Computed values

| formula | space group | theory | remark | result |
|---|---|---|---|---|
| K0.5Ag0.5NbO3/KNbO3 on K0.5Ag0.5NbO3(001) | - | a dielectric-dependent hybrid with spin–orbit coupling | - | hole barrier from K0.5Ag0.5NbO3 into KNbO3 0.275 eV; computed bandgap of K0.5Ag0.5NbO3 2.73 eV; computed bandgap of KNbO3 2.93 eV |
| BiAlO3/NaSbO3 on NaSbO3(001) | - | a dielectric-dependent hybrid with spin–orbit coupling | - | hole barrier from BiAlO3 into NaSbO3 1.78 eV; computed bandgap of BiAlO3 2.62 eV; computed bandgap of NaSbO3 3.82 eV |
| ZrWRe | Imma | r2SCAN | - | rigidity modulus 80 GPa; Young's modulus 217 GPa |
| AuLa/HfO2 | - | r2SCAN | a learned potential made the glass | work function Φ of the detached electrode 2.65 eV; rigid work of separation 2.72 J/m^2 |
| YNi2 (110) on a SrTiO3 (110) substrate | - | r2SCAN+rVV10 | this method failed a lab check: work of separation | work of separation 2.17 J/m^2 |
| NdPt2 (100) on a CaS (100) substrate | - | r2SCAN+rVV10 | this method failed a lab check: work of separation | work of separation 1.16 J/m^2 |
| NiAl (110) on a Cu (110) substrate | - | r2SCAN+rVV10 | - | work of separation 3.12 J/m^2; minimum interfacial distance 2.37 Å; work function of NiAl minus that of Cu 0.396 eV |
| film of MgO (100) on YN (100) | - | r2SCAN+rVV10 with HSE06 band edges | - | hole barrier from MgO into YN -2.70 eV; electron barrier from YN into MgO 2.93 eV |
| In0.5Ga0.5As0.9375P0.0625/InAs0.75P0.25 on InP(001) | - | HSE06 with spin–orbit coupling | - | electron barrier from In0.5Ga0.5As0.9375P0.0625 into InAs0.75P0.25 -0.0943 eV; hole barrier from In0.5Ga0.5As0.9375P0.0625 into InAs0.75P0.25 -0.0332 eV; computed bandgap of In0.5Ga0.5As0.9375P0.0625 0.698 eV; computed bandgap of InAs0.75P0.25 0.570 eV |
| Ba2Nb5O9 (001) on a Zn2SnO4 (010) [spinel (110)] substrate | - | r2SCAN+rVV10 | - | minimum interfacial distance 2.54 Å; interfacial dipole -2.33 eV |
| IrGe (001) on an AlGaN2 (100) [wurtzite (11-20)] substrate | - | r2SCAN+rVV10 | this method failed a lab check: work of separation | work of separation 2.26 J/m^2 |
| Ir(001) on In2O3(01−12) (corundum structure) | - | r2SCAN+rVV10 with HSE06 band edges | - | φBn -0.0457 eV |
| MgO (100) covered by MgB2 (10-11) | - | r2SCAN+rVV10 with HSE06 band edges | this method failed a lab check: a barrier's change between two metals on one substrate | φBn 2.05 eV; φBp 4.64 eV |
| film of Si2N2O (100) on AgScO2 (0001) | - | r2SCAN+rVV10 with HSE06 band edges | - | hole barrier from Si2N2O into AgScO2 -2.31 eV; electron barrier from AgScO2 into Si2N2O 0.817 eV |
| Bi4Se3 (0001) on a SnO2 (101) substrate | - | r2SCAN+rVV10 | this method failed a lab check: work of separation | work of separation 0.655 J/m^2 |
| Zn0.125Cd0.875Se/MgSe0.75Te0.25 on Zn0.125Cd0.875Se(001) | - | HSE06 with spin–orbit coupling | - | electron barrier from Zn0.125Cd0.875Se into MgSe0.75Te0.25 1.22 eV; hole barrier from Zn0.125Cd0.875Se into MgSe0.75Te0.25 0.272 eV; computed bandgap of Zn0.125Cd0.875Se 1.45 eV; computed bandgap of MgSe0.75Te0.25 2.94 eV |
| Sr3Pt/SiO2 | - | r2SCAN | a learned potential made the glass | gate electrode EWF 2.89 eV; work function Φ of the detached electrode 2.57 eV |
| In2Se3-oct on PdS2 | - | r2SCAN+rVV10 with HSE06 band edges | this method failed a lab check: barrier for holes | hole barrier from PdS2 into In2Se3-oct 0.618 eV |
| Au3Al/Al2O3 | - | r2SCAN | a learned potential made the glass; this method failed a lab check: effective work function on HfO₂ | gate electrode EWF 4.35 eV |
| Si (110) on a BaSiN2 (010) substrate | - | r2SCAN+rVV10 | - | work of separation 0.523 J/m^2; minimum interfacial distance 3.59 Å; interfacial dipole 3.18 eV |
| F-43m ZnTe(100) on Fm-3m GeTe(100), fit 2 | - | r2SCAN+rVV10 with HSE06 band edges | - | hole barrier from ZnTe into GeTe -0.534 eV; electron barrier from GeTe into ZnTe 1.22 eV |
| film of MgF2 (100) on BeO (11-20) | - | r2SCAN+rVV10 with HSE06 band edges | - | hole barrier from MgF2 into BeO -2.56 eV; electron barrier from BeO into MgF2 -2.53 eV |
| NdPt2 (100) on a ScAl3 (100) substrate | - | r2SCAN+rVV10 | - | work of separation 3.32 J/m^2; minimum interfacial distance 2.42 Å; work function of NdPt2 minus that of ScAl3 -0.112 eV |
| CuSe2 (010) on a BaTe (100) substrate | - | r2SCAN+rVV10 | - | minimum interfacial distance 3.27 Å; interfacial dipole 0.787 eV |